[RPBE on r2SCAN geometries] hexagonal Os (space group No. 194), Rh impurity (remark: the same calculation in r2SCAN missed its lab check on differences between solutes): equilibrium E_a for diffusion via vacancies, from the ground-state site = 5.88 eV
[RPBE on r2SCAN geometries] hexagonal Re (space group No. 194), Sb impurity (remark: the same calculation in r2SCAN missed its lab check on differences between solutes): equilibrium E_a for diffusion via vacancies, from the ground-state site = 4.46 eV
[PBEsol on r2SCAN geometries] cubic Ta (space group No. 229), Y impurity (remark: the same calculation in r2SCAN missed its lab check on differences between solutes; may not be converged with the cell's size; this route is in doubt): equilibrium E_a for diffusion via vacancies, from the ground-state site = 3.24 eV